Cu_Si in alpha-quartz silica (charge +1, spin 2, about C2 symmetry, nucleus: Si with 4 O at 1.59 to 1.69 Å, 3.36 Å from the atom with the most spin, mean of 2 alike) was studied in DD-PBE0 on HSE06 geometries (remark: a lower, rearranged state exists), where its net spin on the atom (in its Voronoi cell) equals -0.007 electrons.
Within RPBE//rev-vdW-DF2, the reaction Mo(acac)3* + H* → Mo(acac)2* + Hacac* on Mo(110) (Hacac: acetylacetone (enol), acac: acetylacetonate) (remark: the saddle is only one stage's, and another may be higher; a much lower path may exist; DFT didn't follow the whole path) is found to have an activation barrier from the separately adsorbed reactants of 2.05 eV.
Within r2SCAN molecular dynamics, a primary knock-on oxygen atom in magnesium oxide [Fm3̄m, no. 225] (bonded to 6 Mg, 184-atom cell at 0 K, kicked about 3° off [211], 33° from pointing at a bonded neighbour, on a line that passes 1.1 Å from the Mg atom 1.8 Å ahead, one trajectory after a recoil of 74 eV) (remark: the pseudopotentials are a few % off in the closest collision) is found to have a distance of the struck atom from its site (at 2.64 fs) of 0.78 Å, a distance of the struck atom from its site (at 3.79 fs) of 1.10 Å, a distance of the struck atom from its site (at 5.81 fs) of 1.62 Å, a distance of the struck atom from its site (at 8.47 fs) of 2.27 Å, a distance of the struck atom from its site (at 12.22 fs) of 3.02 Å and a distance of the struck atom from its site (at 18.35 fs) of 3.68 Å.
Within rev-vdW-DF2, acetone adsorbed on bare NiSi(010), in the setting Pnma, whose b is the shortest axis (coverage 0.89 per nm², intact) (remark: the thin slab distorts; the surface is metastable, as it has a lower form) is found to have a shortest bond from adsorbate O to surface Si of 1.67 Å.
A Br atom (bonded to 3 Ru of the surface; one of 2 alike) of reacted Br2 (split into 2 × Br (on Ru)) on bare Ru(0001) (coverage 0.99 per nm²) was studied in r2SCAN on r2SCAN+rVV10 geometries (remark: other products may be lower), where its Bader charge of Br (ground state) equals -0.36 e, its Bader charge of Br (with the core hole, counting its charge) equals 0.04 e and its adsorbate's gain of Bader electrons with the core hole (which overstates the charge transfer) equals 0.63.
the reaction HI* → H* + I* on Al-terminated θ-CuAl2(001) precovered with 10.9 F per nm² (1.46 nm² cell) was studied in harmonic transition-state theory on r2SCAN+rVV10//rev-vdW-DF2 (remark: the same calculation in rev-vdW-DF2 missed its lab check on clean surfaces' barriers; the surface itself rearranges; the layer has a lower arrangement that the search missed; counts from the reactant's rearranged layer; the top may be too high, as its layer is in a higher form than the reactant's; the search may have missed a lower arrangement of the layer; may include a further rebuilding of the surface; only an estimate, as no saddle converged), where its log10 of the backward rate constant in s⁻¹ (300 °C, per site at unit coverages) equals -10.0.
the reaction cyclo[CH(Si)CHCHCHCH]* → (Cp)* + Si* on Si-terminated NbSi2(10-12) was studied in harmonic transition-state theory on r2SCAN+rVV10//rev-vdW-DF2 (remark: the same calculation in rev-vdW-DF2 missed its lab check on barriers; the barrier may be too low, as DFT didn't follow the whole path), where its log10 of the forward rate constant in s⁻¹ (200 °C) equals 2.1, its log10 of the forward rate constant in s⁻¹ (300 °C) equals 4.2, its log10 of the forward rate constant in s⁻¹ (400 °C) equals 5.7 and its log10 of the backward rate constant in s⁻¹ (300 °C, per site at unit coverages) equals 4.7.
Within PBEsol (partly with r2SCAN force constants) + T-matrix and Boltzmann transport, interstitial Cu in zinc-blende GeSi [F-43m] (ordered model, charge +1, no free-carrier scattering, 1e20 defects/cm³, 300 K, relaxation-time approximation) (remark: the same calculation in r2SCAN missed its lab check on dopants that give free carriers; the real, disordered material conducts heat much less well) is found to have a phonon frequency (below which 50% of the heat is carried) of 1.3 THz and a phonon mean free path (below which 50% of the heat is carried) of 310 nm.
A Hf_Al-V_Al pair in wurtzite aluminum nitride [P6₃mc, no. 186] (in its lowest form at each charge) was studied in hybrid DFT (HSE06) (remark: not checked against measurements), where its lowest principal value of the elastic dipole (positive if it expands the crystal) (charge 0) equals 2.9 eV, its middle principal value of the elastic dipole (positive if it expands the crystal) (charge 0) equals 18.9 eV and its highest principal value of the elastic dipole (positive if it expands the crystal) (charge 0) equals 19.1 eV.
the aqueous conversion of [Ru(C3H5O3)(H2O)4]²⁺ (octahedral, doublet, ligand bound by 1 alcohol OH and 1 carboxyl O, protonated at coordinated alcohol O) to [Ru(C3H5O3)(H2O)5]²⁺ (octahedral, doublet, ligand bound by 1 alcohol O, protonated at carboxyl O) (balanced by liquid water; ligand, in any protonation state: L-lactate) was studied in r2SCAN-D4/SMD//B3LYP-D4 with no outer waters (remark: not checked against measurements), where its standard Gibbs energy change at 25 °C equals 1.9 kJ/mol.
Within ωB97M-V//ωB97X-D3(BJ), the gas-phase dissociation SeO2Br⁺ (rearranged) → SeOBr⁺ + O (remark: not checked against measurements) is found to have a dissociation energy at 0 K of 2.83 eV.
Within RPBE on r2SCAN geometries, ruthenium interstitial migration in niobium [Im3̄m, no. 229] (remark: not checked against measurements; activation energies built on it missed their lab check) is found to have a migration barrier (in all three dimensions) of 0.10 eV.
Within DFT (LDA), t-HfO₂:Gd (P42/nmc) with 6.25% Gd on the cation sublattice and 1.56% charge-compensating V_O on the O sublattice (clamped to the polar phase's (111) plane at -3% biaxial strain, in its own lowest orientation, one quasi-random Hf30Gd2O63 cell) (remark: not checked against measurements; the tetragonal cell is distorted, and is tetragonal only on average) is found to have a mean optical permittivity of 4.97.
Within scalar-relativistic Hartree-Fock, an isolated pair of neutral Tc and La atoms (lowest electronic state found, head-on collision, by centre-of-mass energy) (remark: not checked against measurements) is found to have a distance of closest approach (at 3000 eV) of 0.517 Å.
Sn 6-mer on clean Si(100) reconstructed p(2×2) with buckled dimers (unreacted with the surface) was studied in rev-vdW-DF2 (remark: the same calculation in r2SCAN+rVV10 missed its lab check; a larger cell may hold a lower, longer shape; the flat form isn't level), where its energy of the heaped or upright form less the flat-lying form equals 0.74 eV.
An O atom (bonded to 2 Ga and 2 Zn; 3.67 Å from the defect) at interstitial H (charge -1; as a hydroxyl; nearest metals Ga at 2.4 Å, Ga at 2.6 Å, Ga at 2.6 Å, Ga at 2.8 Å and Zn at 2.8 Å) in amorphous ternary oxide containing gallium and zinc in a mole ratio of 5 to 1 was studied in HSE06 on r2SCAN geometries (remark: such values missed their lab check; a learned potential made the glass; it may ionize in a larger cell; metals trap two of the electrons, and in HSE06 such forms are almost never as stable as charge +1; includes a lasting rearrangement of the glass), where its quadrupole coupling C_Q of ¹⁷O equals 3.20 MHz.
C54 TiSi2(001) with 3.8 O atoms per nm², deposited at random and annealed (mean of 2 samples, 157 Å² surface cell, with a the shortest axis and c the longest) was studied in DFT (r2SCAN) (remark: not checked against measurements; the bare face reconstructs in this cell), where its fraction of reflected electrons that keep their in-plane wavevector equals 0.35 and its fraction of electrons reflected into another band equals 0.50.
Within r2SCAN+rVV10 on rev-vdW-DF2 geometries, an ordered monolayer of the aminosilane C8H21NSi (O-H* + R-SiMe2(NMe2) → O-SiMe2R* + HNMe2, R = butyl) on hydroxylated α-Al2O3(0001), with 15.3 bridging OH per nm² (2.04 molecules per nm², 2 per cell) (remark: this kind of calculation missed its lab check; such changes were mostly too negative) is found to have a change in work function on coating (the step in the vacuum level, with no band bending) of 0.37 eV.
the gas-phase reaction [Ti(NEtMe)4]2 → 2 Ti(NEtMe)4 was studied in PBE0-D3(BJ) (remark: not checked against measurements; the dimer is a loose pair), where its dissociation enthalpy at 298 K equals 33.5 kJ/mol and its reaction entropy at 298 K and 1 bar equals 207 J/(mol K).
the gas-phase dissociative ionization e⁻ + As(SiMe3)Cl2 → AsCl2 + SiMe3⁺ + 2 e⁻ was studied in PBE0-D3(BJ)//ωB97X-D3(BJ) (remark: not checked against measurements), where its thermochemical threshold energy at 0 K equals 8.93 eV.
Within rev-vdW-DF2, HN(CH₃)₂* dissociation to CH₃NHCH₂* + H* at the (111) surface of nickel (remark: not checked against measurements) is found to have a reaction energy (each species adsorbed separately) of 0.01 eV.
Y_Si in beta-silicon nitride [P6₃/m, no. 176] (charge -2, spin 1/2, about Cs symmetry, nucleus: N with 3 Si at 1.71 to 1.76 Å, 3.25 Å from the atom with the most spin) was studied in hybrid DFT (HSE06) (remark: this charge is never the stable one), where its isotropic ¹⁴N hyperfine coupling a equals 49.6 MHz, its axial ¹⁴N hyperfine coupling b (A∥ = a + 2b) equals 2.04 MHz, its quadrupole coupling eQVzz/h of ¹⁴N equals -1.95 MHz, its field-gradient asymmetry η equals 0.23, its net spin on the atom (in its Voronoi cell) equals 0.077 electrons and its net s spin on the atom (in its PAW sphere) equals 0.015 electrons.
Within HSE06 on r2SCAN geometries, an O atom (bonded to 3 In; 2.37 Å from the defect) at an O vacancy holding two H (charge 0; as two H on metals; the missing O was bonded to 4 In; nearest metals In at 2.0 Å, In at 2.1 Å, In at 2.9 Å, In at 3.2 Å and In at 3.6 Å) in In₂O₃ in the amorphous phase (remark: such values missed their lab check; a learned potential made the glass; the structure isn't a minimum in HSE06) is found to have a quadrupole coupling C_Q of ¹⁷O of 4.33 MHz.
Within rev-vdW-DF2, the atomic S adsorbate on the Cu(111) slab (2.0 S atoms/nm², most stable site) (remark: this method missed its lab check on pure metals) is found to have an adsorption energy (S taken from gaseous H2S minus H2, negative if exothermic) of -1.26 eV.
Within r2SCAN with HSE06 band edges, F_O in indium gallium zinc oxide [R3m, no. 160] (on the 3a site with 1 Ga + 3 Zn neighbours at a mean 1.98 Å, with the pure elements as reservoirs) (remark: not checked against measurements) is found to have a formation energy with Fermi level in mid gap of -2.03 eV and a most stable charge with Fermi level in mid gap of 1 e.
A Zn atom (bonded to 4 O; 3.13 Å from the defect) at an O vacancy (charge +2; the missing O was bonded to 2 Ga and 2 Zn; nearest metals Zn at 1.6 Å, Zn at 2.1 Å, Ga at 2.4 Å, Ga at 2.9 Å and Zn at 3.1 Å) in amorphous ternary oxide containing gallium and zinc in a mole ratio of 1 to 2 was studied in DFT (r2SCAN) (remark: such values missed their lab check; a learned potential made the glass; includes a lasting rearrangement of the glass), where its quadrupole coupling C_Q of ⁶⁷Zn equals -10.1 MHz and its field-gradient asymmetry η equals 0.43.
the reaction Rh(acac)3(g) + 6 chd(g) → Rh(s) + 11/2 C6H6(g) + 6 CH3C(CH2)OH(g) (acac: acetylacetonate, chd: 1,3-cyclohexadiene) was studied in RPBE//rev-vdW-DF2 (remark: this method missed its lab check, putting depositions too far uphill), where its electronic reaction energy equals -2.41 eV, its reaction free energy with each gas at 1 bar (200 °C) equals -6.14 eV, its reaction free energy with each gas at 1 bar (300 °C) equals -6.87 eV and its reaction free energy with each gas at 1 bar (400 °C) equals -7.60 eV.
Within r2SCAN+rVV10, single Nb atom on freestanding pristine monolayer 1T-TiS₂ (at its deepest site) (remark: a lower state that displaces an atom of the sheet isn't counted) is found to have a distance from the sheet's mid-plane of 1.24 Å, a Bader charge of Nb of 1.57 e, a Hirshfeld moment of Nb of 0.16 μB, a net spin moment of 3 μB, a shortest Nb-S distance of 2.31 Å and a shortest Nb-Ti distance of 2.68 Å.
gaseous InFI2 was studied in HSE06-D3(BJ)//r2SCAN+rVV10 (remark: only r2SCAN+rVV10 has a lab check's verdict), where its dimerisation energy (per dimer, negative if bound) equals -1.91 eV.
Within hybrid DFT (HSE06), a regular In-O bond near the interface of amorphous Al2O3 on amorphous InGaZnO4 (3.3 Å into the amorphous InGaZnO4 from interface 2, total charge 0, reaction: In-O + HF → In-F + H-O) (remark: one path at one site in one model; a higher saddle may be missing; more than one step, with one saddle converged; not checked against measurements) is found to have a reverse barrier of 0.75 eV.
Within HSE06//r2SCAN+rVV10, (010)-oriented β-Ga₂O₃ with a hydroxylated surface (5.8 bridging and 5.8 terminal OH per nm²), treated with HCl to an adsorbed density of 1.5 nm⁻² (1.37 nm² cell) is found to have a highest occupied level of the slab's upper half (relative to vacuum) of -7.87 eV and a lowest unoccupied level of the slab's upper half (relative to vacuum) of -3.17 eV.
a melt-quenched MoO₂ interlayer about 7 Å thick between bcc Mo(110) electrodes (mean of 3 small samples, listed from the bottom up, close-packed rows parallel) was studied in r2SCAN + Landauer transport (remark: this method missed its lab check on sharp joins of pure metals; a learned potential made the glass; the film has reacted with the leads), where its specific resistance equals 8.73 fΩ m².